Computed values

* AgCuAl2 (space group I4/mmm), on the lattice of AgCuZn2: HISS calculated band-gap energy 0.0 eV
* Co4P4SeS3 (space group R3): HSE06 calculated band-gap energy 2.0 eV
* trigonal Ti6O (space group P-31m, #162), uniaxially strained by +2% along [11-20]: HSE06 calculated band-gap energy 0.0 eV
* monoclinic RhInO4 (space group P2_1/c, #14): HSE06 (remark: doubtful) calculated band-gap energy 0.5 eV
* PbSi8C (space group R3m): HSE06 calculated band-gap energy 0.0 eV
* trigonal MoBr6 (space group P-31m, #162), pressurized to 1.5 GPa: HISS calculated band-gap energy 0.8 eV
* Cs2NiF5 (space group P4/mmm), -1.2% uniaxial strain along [001]: sX-LDA calculated band-gap energy 3.4 eV
* monoclinic Rb2MoO2S2 (space group C2/c, #15): HSE06 calculated band-gap energy 3.2 eV
* LuCo2Ge2 (space group I4/mmm), +3% uniaxial strain along [001], other dimensions held: HSE06 calculated band-gap energy 0.0 eV
* trigonal PbAu2ZnGa (space group P3m1, #156): HSE06 calculated band-gap energy 0.0 eV
* trigonal HfW2AlN4 (space group P3m1, #156): HSE06 calculated band-gap energy 0.0 eV
* trigonal Cd2Al2Se5 (space group P-3m1, #164): HSE12s calculated band-gap energy 1.4 eV
* monoclinic AgCuBi (space group C2/m, #12): HSE06 calculated band-gap energy 0.0 eV
* cubic CoSn2 (space group Fm-3m, #225), (001) plane strained biaxially by +0.5%: HSE06 calculated band-gap energy 0.0 eV
* tetragonal Sc2GaN3 (space group I4/mmm, #139), (001) plane strained biaxially by -1%: HSE06 calculated band-gap energy 1.5 eV
* Ru7Ir (space group P-6m2): PBEsol calculated band-gap energy 0.0 eV
* monoclinic Ga2Se2S (space group Cm, #8): GW (G0W0 from r2SCAN) calculated band-gap energy 2.1 eV
* rhombohedral GaSb3STe5 (space group R3m, #160): HSE06 calculated band-gap energy 0.0 eV
* omega-phase Nb: HSE03 calculated band-gap energy 0.0 eV; vs lab value: Nb (phase not stated): band gap = 0 eV (a metal, no gap)
* vacancy-ordered double perovskite Cs2HfBr6: DD-r2SCANH+SOC calculated band-gap energy 5.8 eV
* monoclinic Be2Sn2PAs3 (space group C2, #5), (001) plane strained biaxially by +3%: LDA calculated band-gap energy 0.5 eV
* tetragonal LiIn4F5 (space group I4/m, #87): HSE06 calculated band-gap energy 1.2 eV
* rhombohedral B2Ga2Al3As7 (space group R3m, #160): PBEsol0 calculated band-gap energy 1.7 eV
* monoclinic Rh3CoGa2 (space group P2/m, #10): PBEsol (remark: doubtful: it relaxed to a cell whose proportions differ from the given one's by over 8%) calculated band-gap energy 0.0 eV